Computed values

K8BaTe6 in I-42m, #121; r²SCAN+rVV10; principal EFG component Vzz at the K site 0.48 ×10²¹ V/m²; (Vxx − Vyy)/Vzz at the K site 0.47; magnitude of the K quadrupole coupling constant 0.697 MHz; K NQR frequency ν_NQR (highest line) 0.361 MHz; principal EFG component Vzz at the Ba site 9.29 ×10²¹ V/m²; (Vxx − Vyy)/Vzz at the Ba site 0.00
K2CN4O5 in P21/c; DFT (r2SCAN); principal EFG component Vzz at the C site 2.92 ×10²¹ V/m²; (Vxx − Vyy)/Vzz at the C site 0.10
CsRb2YBr6 in P2_1/c, #14; r²SCAN+rVV10; principal EFG component Vzz at the Cs site 5.17 ×10²¹ V/m²; (Vxx − Vyy)/Vzz at the Cs site 0.81; magnitude of the Cs quadrupole coupling constant 0.429 MHz; Cs NQR frequency ν_NQR (highest line) 0.085 MHz; principal EFG component Vzz at the Rb site 2.72 ×10²¹ V/m²; (Vxx − Vyy)/Vzz at the Rb site 0.53
KNaCmNbO5 in P4/nmm, #129; DFT (r2SCAN); principal EFG component Vzz at the K site 1.88 ×10²¹ V/m²; (Vxx − Vyy)/Vzz at the K site 0.00; magnitude of the K quadrupole coupling constant 2.74 MHz; K NQR frequency ν_NQR (highest line) 1.37 MHz; principal EFG component Vzz at the Na site 0.74 ×10²¹ V/m²; (Vxx − Vyy)/Vzz at the Na site 0.00
BiPt2Se3 in P-3m1, #164; r²SCAN+rVV10; principal EFG component Vzz at the Bi site 15.6 ×10²¹ V/m²; (Vxx − Vyy)/Vzz at the Bi site 0.00; magnitude of the Bi quadrupole coupling constant 160 MHz; Bi NQR frequency ν_NQR (highest line) 26.6 MHz; principal EFG component Vzz at the Se site -5.87 ×10²¹ V/m²; (Vxx − Vyy)/Vzz at the Se site 0.27
Ti3Ga2Al in Cmmm, #65; DFT (r2SCAN); principal EFG component Vzz at the Ga site -7.87 ×10²¹ V/m²; (Vxx − Vyy)/Vzz at the Ga site 0.06; magnitude of the Ga quadrupole coupling constant 32.5 MHz; Ga NQR frequency ν_NQR (highest line) 16.3 MHz; principal EFG component Vzz at the Al site -2.83 ×10²¹ V/m²; (Vxx − Vyy)/Vzz at the Al site 0.06
Au5Ga2Ge2 in C2/m, #12; DFT (r2SCAN); principal EFG component Vzz at the Ga site -4.26 ×10²¹ V/m²; (Vxx − Vyy)/Vzz at the Ga site 0.16; magnitude of the Ga quadrupole coupling constant 17.6 MHz; Ga NQR frequency ν_NQR (highest line) 8.83 MHz; principal EFG component Vzz at the Ge site -5.75 ×10²¹ V/m²; (Vxx − Vyy)/Vzz at the Ge site 0.12
NaV3Br8 in R-3m; r²SCAN+U+rVV10; principal EFG component Vzz at the Na site 0.14 ×10²¹ V/m²; (Vxx − Vyy)/Vzz at the Na site 0.01; magnitude of the Na quadrupole coupling constant 0.341 MHz; Na NQR frequency ν_NQR (highest line) 0.170 MHz; principal EFG component Vzz at the V site -1.48 ×10²¹ V/m²; (Vxx − Vyy)/Vzz at the V site 0.14
Ta3W2Ir in P4/mmm, #123; DFT (r2SCAN); principal EFG component Vzz at the W site 7.07 ×10²¹ V/m²; (Vxx − Vyy)/Vzz at the W site 0.00
Ba3LaInO6 in R-3c, #167; DFT (r2SCAN); principal EFG component Vzz at the O site 3.89 ×10²¹ V/m²; (Vxx − Vyy)/Vzz at the O site 0.44; magnitude of the O quadrupole coupling constant 2.41 MHz; O NQR frequency ν_NQR (highest line) 0.698 MHz
ZrPdGa in P6_3/mmc, #194; DFT (r2SCAN); principal EFG component Vzz at the Zr site -2.02 ×10²¹ V/m²; (Vxx − Vyy)/Vzz at the Zr site 0.02; magnitude of the Zr quadrupole coupling constant 8.58 MHz; Zr NQR frequency ν_NQR (highest line) 2.57 MHz; principal EFG component Vzz at the Pd site 9.71 ×10²¹ V/m²; (Vxx − Vyy)/Vzz at the Pd site 0.01
PbOs2O2Cl6 in Immm; r²SCAN+rVV10; principal EFG component Vzz at the Pb site -12.2 ×10²¹ V/m²; (Vxx − Vyy)/Vzz at the Pb site 0.36; principal EFG component Vzz at the O site 3.12 ×10²¹ V/m²; (Vxx − Vyy)/Vzz at the O site 0.06; magnitude of the O quadrupole coupling constant 1.93 MHz; O NQR frequency ν_NQR (highest line) 0.579 MHz